With PBEsol, we obtain for the (010) surface of ScCu3In2O6 (C2/m) (14.8 Å film) an ionization potential of 4.39 eV.
Calculations on an isolated sheet of cadmium chloride (CdCl2) (No. 115) (layer number N = 1) with LDA yield an ionization potential of 8.10 eV.
Calculations on an isolated sheet of WMoS2Se2 (No. 6) (layer number N = 1) with HSE06@PBE yield an ionization potential of 5.62 eV.
Calculations on substitutional O (O_C) in a sheet of C (1-in-32 replacement) with PBE+D3(BJ) yield an ionization potential of 4.03 eV.
Calculations on the (110) surface of AlSb (F-43m) (8.7 Å film) with PBE yield an ionization potential of 4.85 eV. In the lab, it shows an ionisation energy of 5.22 eV (single crystal, (110) face, 2e+17 carriers per cm³, 300 K, p-type, photoemission threshold).
With PBE+D4, we obtain for a zinc blende GaAs(1 1 0) slab (16.3 Å thick film) an ionization potential of 4.88 eV. In the lab, the (110) surface of GaAs (F-43m) shows an ionisation energy of 5.49 eV ((110) face, photothreshold).
Calculations on an isolated sheet of ordered InSe0.5S0.5 (No. 156) (2 layers thick) with optB88-vdW yield an ionization potential of 5.81 eV.
With HSE06@PBE, we obtain for an isolated sheet of As2S3 (No. 2) (2 layers thick) an ionization potential of 6.12 eV.